crystal; symmetry; system; method; mean atomic volume [Å³/atom]
trigonal Hg6SSe3Te2; P3m1, #156; -; DFT-LDA; 29.4
hexagonal AlBNAs; P-6m2, #187; -; PBE+D3(BJ); 15.2
cubic Y3ErNi4Sb4; P-43m, #215; -; DFT (PBEsol); 20.5
trigonal InGa7Se8; P3m1, #156; -3% biaxial strain parallel to (0001); PBE+D3(BJ); 24.0